DFT results

## interstitial H in amorphous Ga-Zn oxide (Ga:Zn = 1:1)
HISS results
remark: a learned potential made the glass; not checked against measurements; some of its traps are shallow in r2SCAN, and may ionise in a larger cell
standard deviation over sites of the energy as a hydroxyl beside two trapped electrons less that as a hydride (charge -1): 0.47 eV

## silyl-transfer reaction Hf(CH₃O)₄ + Si₂H₆ → Hf(CH₃O)₃(SiH₃) + SiH₃OCH₃ in the gas phase
r2SCAN-D4//ωB97X-D3(BJ) results
remark: not checked against measurements; the saddle lies below the separated products
activation enthalpy at 298 K (from separated reactants, singlet path): 71.5 kJ/mol

## amorphous SiO₂ with a surface Si-CH₃ density of 4.1 nm⁻², C atom (in C4F5; bonded to 3 C) of reacted hexafluorobutadiene (split into C5H3F5 (with CH3 from the slab, with no bond to the surface) and F (on Si)), coverage 0.69 per nm²
PBEsol ΔSCF on r2SCAN+rVV10 geometries results
remark: not checked against measurements; one small patch, and a learned potential made the glass; other products may be lower
core-level C 1s binding-energy shift (relative to C bonded to 2 C and F in gaseous C4F6): -2.64 eV

## Ni₅Al₃ intermetallic (Cmmm), Al–vacancy pair on the Ni sublattice, with the a axis shorter than b
RPBE results
remark: the same calculation in r2SCAN missed its lab check on diffusion in compounds
migration barrier (along c): 1.69 eV
activation energy of diffusion, formation plus migration (along c, stoichiometric crystal at 300 °C): 2.99 eV
migration barrier counted from the lowest metastable state on its path (along c): 1.64 eV

## Ru(0001)-(2×2) with 0.25 ML of O in hcp sites, Hf atom (bonded to 4 I, and to O and 2 Ru of the surface) of intact adsorbed HfI4, coverage 0.99 per nm²
PBEsol ΔSCF on r2SCAN+rVV10 geometries results
remark: its lab check passed, but had no case like this; partly dissociated, with a bond stretched by over 18%; its calibration, in a metal, may not carry over; a bond of the surface opens; less sure for a transition metal in a compound
core-level Hf 4f7/2 binding energy (from the Fermi level, calibrated to one measured line): 15.35 eV

## F interstitial in amorphous In-Zn-O (In:Zn = 1:2), at a site where it rests at charge -1 as a fluoride ion, with F bonded to Zn at 2.00 Å, Zn at 2.35 Å, Zn at 2.36 Å, Fermi level at the conduction band minimum, against ½F2
DD-PBE0 results
remark: a learned potential made the glass; not checked against measurements; one site in one model
formation energy (charge -1): -3.48 eV

## freestanding HfO₂ membrane with (100) faces and 2 cation layers, derived from the polar oIII polymorph (Pca2_1), polar axis c, with 2 H2O taken up on each face per 25 Å² cell
HSE06 on r2SCAN+rVV10 geometries results
remark: the same calculation in r2SCAN+rVV10 missed its lab check; rough, as the bare film leaves this phase
energy change from the bare film (per H2O taken up, negative if favorable): -1.007 eV

## 1,3-dimethylimidazol-2-ylidene adsorbed on Si(100)-(2×1), with one OH and one H on each dimer, and every OH on the same side of the row, coverage 0.85 per nm², intact
r2SCAN+rVV10 results
remark: at best metastable, as a reacted form is lower in r2SCAN+rVV10
shortest nonbonded distance from adsorbate C to surface H: 1.80 Å

## CH₃CH₂CH* → CH₃CH₂C* + H* step on the Al-terminated γ-TiAl(110) slab
harmonic transition-state theory on RPBE//rev-vdW-DF2 results
log10 of the forward rate constant in s⁻¹ (200 °C): 9.3
log10 of the forward rate constant in s⁻¹ (300 °C): 10.0
log10 of the forward rate constant in s⁻¹ (400 °C): 10.5
log10 of the backward rate constant in s⁻¹ (300 °C, per site at unit coverages): 6.3

## SiCl₃I(ads) → SiCl₃(ads) + I(ads) on Si-terminated tetragonal WSi₂(112)
RPBE//rev-vdW-DF2 results
remark: not checked against measurements
reaction energy (each species adsorbed separately): -1.60 eV

## anatase TiO2 with 2 B for Ti and 1 O vacancy in 12 formula units, lowest arrangement found, stress-free, space group P1, the ideal anatase cell's axes a ≤ b
DFT (PBEsol) results
remark: the same calculation in PBEsol on the r2SCAN+rVV10 structure missed its lab check
optical permittivity along a: 5.72
optical permittivity along b: 5.63
optical permittivity along c: 5.34

## reaction Si2H6* → 2 SiH3* on Si/Ti-terminated C54-TiSi2(131) (axes a < b < c)
RPBE//rev-vdW-DF2 results
activation barrier from the adsorbed reactant: 0.76 eV
energy of the transition state relative to the gas-phase reactant: 0.09 eV

## Zn-O bond-breaking step in the etching of In, Ga, Zn or Sn oxide (e.g. IGZO or ITO, modeled by the Zn(OH)(H₂O)₂-OZn(OH)(H₂O)₂ cluster) by aqueous OH⁻, 3 further explicit waters, etchant at 1 mol/L, hydrolysis
ωB97M-V/C-PCM//B3LYP-D4 results
remark: this method missed its lab check; includes the metal's uptake of water; the metal may hold too few waters; forms with a further bridge, which can be much lower, were left out
Gibbs energy of the reactant complex relative to the separated reactants (25 °C): -51.0 kJ/mol
Gibbs energy of the transition state relative to the separated reactants (Zn-O forms and Zn-O breaks, 25 °C): -9.3 kJ/mol
Gibbs energy of the product complex relative to the separated reactants (25 °C): -37.5 kJ/mol

## aqueous-phase [Fe(C₄H₄O₅)(H₂O)₄]+, octahedral, sextet, ligand bound by 1 alcohol O and 1 carboxyl O, protonated at carboxyl O; ligand, in any protonation state: L-malate
ωB97M-V/SMD//B3LYP-D4 with 12 explicit outer waters results
total intrinsic atomic orbital charge on the outer waters: 0.46 e

## Mg interstitial in a-GeO₂, charge 0, mean over cells' lowest sites
r2SCAN meta-GGA results
remark: this method missed its lab check; a learned potential made the glass
distance from Mg to its nearest atom: 1.88 Å

## aqueous reaction of H₂SO₄ with Si(NH₂)₂F–NHSiH₃ (a molecular model of silicon nitride) to cleave the Si–N linkage, 3 further explicit waters, etchant at 1 mol/L, its parts already together, associative path
PBE0-D3(BJ)/SMD//B3LYP-D4 results
remark: this method missed its lab check
Gibbs energy of the reactant complex relative to the separated reactants (25 °C): -16.6 kJ/mol
Gibbs energy of the first transition state relative to the separated reactants (Si-O forms, 25 °C): -5.2 kJ/mol
Gibbs energy of the first intermediate relative to the separated reactants (adduct, 25 °C): -31.9 kJ/mol
Gibbs energy of the second intermediate relative to the separated reactants (adduct, 25 °C): -48.3 kJ/mol
Gibbs energy of the third intermediate relative to the separated reactants (adduct, 25 °C): -84.8 kJ/mol
Gibbs energy of the fourth transition state relative to the separated reactants (Si-O forms, 25 °C): -51.9 kJ/mol